First-principles data

* NaAcS2 [I41/amd]: r2SCAN magnetic moment 0.00 μB/atom
* Al2Si2O7 [C2/c]: HSE06 magnetic moment 0.00 μB/atom
* MnPt12In3 [P4/mmm, No. 123]: r2SCAN (remark: the magnetic order is undecided) magnetic moment 0.28 μB/atom
* La3AlO6 [Cmc2_1, No. 36]: r2SCAN magnetic moment 0.00 μB/atom
* Ba2Mn2Bi2O [P6_3/mmc, No. 194]: r2SCAN magnetic moment 0.00 μB/atom
* Mg2Pd3In [R-3m, No. 166]: r2SCAN magnetic moment 0.00 μB/atom
* Cu2MnTe3 [P2_1/m, No. 11]: r2SCAN magnetic moment 0.58 μB/atom
* Sc4Bi3 [I-43d, No. 220]: r2SCAN+rVV10 magnetic moment 0.43 μB/atom
* Cs5Bi2 [Ibam, No. 72]: r2SCAN magnetic moment 0.14 μB/atom
* CaCu2O2 [I4_1/amd, No. 141]: r2SCAN+U+rVV10 magnetic moment 0.00 μB/atom
* V6Ni16Si7 G-phase: r2SCAN magnetic moment 0.12 μB/atom
* Li2Cr3SbO8 [P6_3mc, No. 186]: r2SCAN+U magnetic moment 0.00 μB/atom
* Y4BiTe3 [Pm-3m, No. 221]: r2SCAN+rVV10 magnetic moment 0.00 μB/atom
* PbCu2O2 [C2/c, No. 15]: r2SCAN magnetic moment 0.00 μB/atom
* Sr2F5 [R3m, No. 160]: r2SCAN (remark: the magnetic order is undecided) magnetic moment 0.14 μB/atom
* Sc4GeS3 [I4/mmm, No. 139]: r2SCAN magnetic moment 0.00 μB/atom
* Co2Si [Pnma, No. 62]: r2SCAN magnetic moment 0.51 μB/atom
* Ba2TaNb4O9 [P4/mmm, No. 123]: r2SCAN magnetic moment 0.00 μB/atom
* ordered InAs0.25P0.75 [Amm2, No. 38]: r2SCAN magnetic moment 0.00 μB/atom
* AgMg2GaTe4 [I-4, No. 82]: r2SCAN magnetic moment 0.00 μB/atom
* FeCo3Ge [Cmcm, No. 63]: r2SCAN+rVV10 magnetic moment 1.49 μB/atom
* Ca2PdGa7 [P-4m2, No. 115]: PBEsol magnetic moment 0.00 μB/atom
* BeAl2S4 [I-42m, No. 121]: r2SCAN magnetic moment 0.00 μB/atom
* SrNb2O6 [Pnma, No. 62]: r2SCANh magnetic moment 0.00 μB/atom